DFT results

formula & symmetry & theory & formation enthalpy [eV/atom] & expt. \\
\hline
Cs₂SrBr₂Cl₂ & I2₁2₁2₁ & r²SCAN+rVV10 & -2.35 & - \\
MgNiO2 & P4/mmm & DFT (r2SCAN) & -2.09 & - \\
Lu2TaO5(OH) & Pc & hybrid DFT (HSE06) & -3.05 & - \\
MnGaSiN₃ & Cc & DFT (r2SCAN) & -0.87 & - \\
Li2SeO4·H2O & P21 & DFT-PBE & -1.33 & formation enthalpy = -1420 kJ/mol for Li2SeO4(H2O), or -1.4717 eV/atom (single crystal, 298.15 K, solution calorimetry) \\
K₂NiO₃ & Pnma & r²SCAN+U & -1.24 & - \\
Y₂Se₃ & Cmmm & r²SCAN+rVV10 & -1.99 & - \\
Fe3CoB8 & Pm & DFT (r2SCAN) & -0.10 & - \\
Ca2LaH7 & I4/mmm & r²SCANh & -0.69 & - \\
Li₃In & P6₃/mmc & DFT-PBE & -0.22 & - \\
Zr2TiFe3Si3 & Ima2 & DFT (r2SCAN) & -0.66 & - \\
Li₂CaAs₂ & I4/mmm & r²SCAN+rVV10 & -0.95 & - \\